Computed values

Calculations on Cu2 Sn1 Th2 [Cmmm] with r2SCAN+rVV10 yield a ratio of the second-greatest to the greatest of the three principal plasma energies of 0.78, a share of sunlight that a flat surface absorbs of 40 %, a transmittance of daylight through a film 200 nm thick of 0.00 %, a plasmonic quality −ε1/ε2 at 555 nm of 0.17, a reflectance at 555 nm of 59 % and a contrast of the reflectance between polarisations at 555 nm of 3 points.
With DFT-r2SCAN, we obtain for Ca1 La2 P6 Ru6 [Immm] a magnetic moment of 0.00 μB per atom.